Calculated properties

We ran HSE06+D3(BJ) on AlClBr2 (space group P1) and found that its calculated band gap is 5.14 eV.